orthorhombic KScBr4(010) surface (space group Cmmm, No. 65), 21.2 Å film / GGA-PBE / γ_surf 0.03 J m⁻²
w-BN(11-20) surface (space group P63mc, No. 186), 6.4 Å film / GGA-PBEsol (remark: doubtful: it includes the strain energy of another functional's geometry) / γ_surf 2.55 J m⁻²
orthorhombic TiNiGe2(100) surface (space group Pmn21, No. 31), 5.8 Å film / GGA-PBE (remark: doubtful: it includes the strain energy of another functional's geometry) / γ_surf 1.00 J m⁻²
rutile-type IrO2(100) surface, 4.5 Å film / r2SCAN+D3(BJ) / γ_surf 2.47 J m⁻²